DFT results

Crystal; Theory; Remark; Result
Cmc21 Bi2SiO5(110) on I-42d CuGaSe2(110); r2SCAN+rVV10; -; "work of separation 0.871 J m⁻²; minimum distance across the interface d_min 1.88 Å; interface dipole potential step ΔV -2.45 eV"
F-43m TiCoSb(100) on Fd-3m Si(100); r2SCAN+rVV10 with HSE06 band edges; -; "valence band discontinuity ΔEv (positive if higher in TiCoSb) -0.432 eV; conduction band discontinuity ΔEc (positive if higher in TiCoSb) -0.148 eV"
R-3m Bi(0001) on I-42d MgGeP2(110); r2SCAN+rVV10 with HSE06 band edges; this method failed a lab check: a barrier's change between two metals on one substrate; "n-type barrier height 1.04 eV; p-type barrier height 1.05 eV"
cubic MgPd (111)/tetragonal SrMoO₄ (001) interface; r2SCAN+rVV10 with HSE06 band edges; this method failed a lab check: a barrier's change between two metals on one substrate; "n-type barrier height 0.413 eV; p-type barrier height 4.77 eV"